compound & symmetry & case & functional & remark & result \\
\hline
CsICl$_{2}$ (caesium dichloroiodide) & R-3m, no. 166 & Se$_{\mathrm{I}}$ defect, 1 of 8 replaced & PET-OMat-S+D3(BJ) (machine-learned potential) & - & substitutional energy 1.60 eV \\
WMoGe2Si2 & Amm2 & (010) surface, 9.3 Å film & r2SCAN+SOC & doubtful: it includes the strain energy of another functional's geometry & E$_{surf}$ 2.01 J m-2 \\